DFT results

atomic Al adsorbed on Al/Rh-terminated RhAl(110) precovered with 5.9 P per nm², 1.01 nm² cell; optB88-vdW//rev-vdW-DF2 (remark: the same calculation in rev-vdW-DF2 missed its lab check on clean surfaces; the surface itself rearranges); formation energy referenced to solid Al -0.81 eV; coverage-induced change in adsorption energy from the clean surface (positive if weaker) -0.17 eV